Computed values

aqueous F⁻ attack on cluster-modeled low-k organosilicate (SiF3-CH3) with Si-C bond rupture, no further explicit waters, etchant at 1 mol/L, associative path by ωB97M-V/C-PCM//B3LYP-D4 (remark: this method missed its lab check; no saddle was found, so a constrained structure stands in for it; with so few waters the separated reactants lie too high, so the etchant seems too reactive) → Gibbs energy of the second transition state relative to the separated reactants (Si-C breaks, 25 °C) 161.9 kJ/mol